Calculated properties

When CuAlSeS (Cc) is calculated with r²SCAN, the electronic permittivity by r2SCAN is 6.48.

We ran AMSET without the carriers' screening of phonons (r2SCAN's bands fitted to HSE06's, with spin-orbit coupling) on ordered Ga0.5Al0.5N (Pna21, No. 33) (temperature: 600, bands: hse06, carriers: holes, doping: 19) and found that its mobility of holes at 600 K by AMSET is 7 cm²/(V s), its mobility of holes at 600 K by AMSET along the second-best axis is 5 cm²/(V s), its share of polar phonons in the pure crystal's scattering of holes at 600 K is 88 %, its rate at which polar phonons scatter holes in the pure crystal at 600 K is 124.1 per ps, its mobility with 10¹⁹ holes per cm³ at 600 K by AMSET is 5 cm²/(V s) and its conductivity with 10¹⁹ holes per cm³ at 600 K by AMSET is 9 S/cm.

We ran HSE06 on orthorhombic AIS and found that its complexity factor of the electrons in HSE06 is 0.9, its electron mass in HSE06, in the lightest direction is 0.16 mₑ, its electron mass in HSE06, in the heaviest direction is 0.18 mₑ, its least vertical distance from the electrons' band to the next, near its edge, in HSE06 is 1.41 eV, its assured complexity factor of the electrons in HSE06 is 0.9 and its assured density-of-states mass of the electrons in HSE06 is 0.17 mₑ.

We ran Boltzmann equation in r2SCAN on AgCu2SbS4 (I-42m) (remark: without scattering by electrons) and found that its ratio of the lattice thermal conductivity in r2SCAN at 300 K in the best direction to that in the worst is 1.25, its lattice thermal conductivity in r2SCAN at 300 K in the worst direction is 1.30 W/(m K) and its mean lattice thermal conductivity at 300 K by the Boltzmann equation in r2SCAN is 1.52 W/(m K).

When a (0001)-oriented Sc6Zr2O surface (P-3m1, No. 164) is calculated with r²SCAN, the surface energy is 1.36 J/m2.

We ran r²SCAN on Y2GaTe (Cmcm, No. 63) and found that its density is 5.87 g/cm³, its energy above competing phases is 8 meV/atom, its cohesive energy is 4.53 eV/atom and its states at Fermi level is 0.59 per eV per atom.

When V2MoRu (Fm-3m, No. 225) is calculated with r²SCAN, the phonon-limited resistivity at 300 K along the best direction in r2SCAN is 15.26 μΩ cm.

We ran r2SCAN+rVV10 on CuCd2GaTe4 (I-4) (temperature: 300) and found that its lattice thermal conductivity in its best direction at 300 K by the Boltzmann equation in r2SCAN is 4.92 W/(m K), its mean lattice thermal conductivity with one isotope of each element at 300 K by the Boltzmann equation in r2SCAN is 4.83 W/(m K), its share of the heat-carrying phonons' scattering that is by four-phonon collisions at 300 K by the Boltzmann equation in r2SCAN is 19.8 %, its free path beyond which half of the heat is carried at 300 K by the Boltzmann equation in r2SCAN is 171.7 nm, its lattice thermal conductivity along a at 300 K by the Boltzmann equation in r2SCAN is 4.92 W/(m K) and its lattice thermal conductivity along b at 300 K by the Boltzmann equation in r2SCAN is 4.92 W/(m K).

We ran HSE06 on ordered Mg0.4Zn0.6Te0.2S0.8 (I-4m2, No. 119) and found that its formation energy is -1.05 eV/atom.

When Zr3Pd4Ge4 (Immm, No. 71) is calculated with r²SCAN, the formation energy is -0.80 eV/atom.

We ran r²SCAN on SrAl3 (P63/mmc, No. 194) and found that its root-mean-square Fermi velocity is 5.60 10⁵ m/s.

When Nb2Ru3Cd (P4/mmm) is calculated with linear response in r2SCAN, the electron-phonon coupling λ in r2SCAN, with any correction for spin-orbit coupling is 0.18.